DFT results

BiCu in P63/mmc, (11-20) surface, 4.4 Å film; WC; specific surface energy: 0.73 J m⁻²
ordered Ta₀.₅Nb₀.₅C in Pmm2, O atom occupying a C lattice site (next to 2 Nb and 4 Ta), substitution level 1/16; DFT (PBEsol); substitution energy: -4.45 eV
C15 CaAl2 in Fd-3m, La substituting for Ca, 6.25% La; DFT (PBE); DOS within ~0.4 eV of EF: 0.540 states/eV per atom
Al2NP in P3m1, (11-20) surface, 5.2 Å film; DFT (PBE); computed Eg (direct): 1.625 eV
ordered Sn₀.₅Si₀.₅O₂ in P-42₁m, In atom occupying a Sn lattice site, substitution level 1/4; r2SCAN meta-GGA; lattice constant a: 4.474 angstrom; lattice parameter c: 5.967 angstrom; avg. dopant–NN distance (6 neighbors): 2.107 angstrom; volume change per atom: 1.082 %
Hf1 Mo1 N2 in P-6m2; DFT-LDA; DOS within ~0.2 eV of EF: 0.446 states/eV per atom; average Fermi velocity: 4.564 10⁵ m/s
C1 In2 Te1 in R3m, (11-20) surface plane, d_slab = 8.0 Å; r2SCAN meta-GGA (remark: doubtful: it includes the strain energy of another functional's geometry); specific surface energy: 0.52 J m⁻²
BaMg2 in P63/mmc, (10-10) surface, 11.2 Å film; DFT-LDA; DOS within ~0.2 eV of EF: 0.948 states/eV per atom
rock-salt titanium carbide, (0 0 1) surface plane, d_slab = 8.6 Å; PW91; computed energy band gap: 0.00 eV
AgNiSn2 in P-3m1; DFT-LDA; DOS within ~0.2 eV of EF: 0.456 states/eV per atom; average Fermi velocity: 7.407 10⁵ m/s
ordered Mg₀.₂₅Cd₀.₂₅Zn₀.₅Te in Cm, (0 1 0) surface plane, d_slab = 4.4 Å; LAK; valence band maximum below the vacuum level: 5.62 eV
alpha-scandium, (10-10) surface plane, d_slab = 8.6 Å; DFT-LDA (remark: doubtful: it includes the strain energy of another functional's geometry); specific surface energy: 1.34 J m⁻²